crystal, space group, method, computed excess of the least direct gap over the band gap by G0W0 with spin-orbit coupling [eV]
LuSnSbO6, P312, G0W0 from r2SCAN (with r2SCAN's spin-orbit coupling added), 0.12
chalcopyrite LiInTe2, -, G0W0 from r2SCAN (with r2SCAN's spin-orbit coupling added), 0.00
AgGaTeSe, I2_12_12_1, G0W0 from r2SCAN (with r2SCAN's spin-orbit coupling added), 0.00
chalcopyrite ZnSiAs2, I-42d, G0W0 from r2SCAN (with r2SCAN's spin-orbit coupling added), 0.00
ilmenite-type ZnTiO3, -, G0W0 from r2SCAN (with r2SCAN's spin-orbit coupling added), 0.02
chalcopyrite ZnSiP2, I-42d, G0W0 from r2SCAN (with r2SCAN's spin-orbit coupling added), 0.00
defect chalcopyrite ZnGa2Te4, -, G0W0 from r2SCAN (with r2SCAN's spin-orbit coupling added), 0.14
half-Heusler TiPtGe, F-43m, G0W0 from r2SCAN (with r2SCAN's spin-orbit coupling added), 0.94
wurtsalt ZnZrN2, P3m1, G0W0 from r2SCAN (with r2SCAN's spin-orbit coupling added), 0.71
ordered ZnTe0.25Se0.75, P-43m, G0W0 from r2SCAN (with r2SCAN's spin-orbit coupling added), 0.00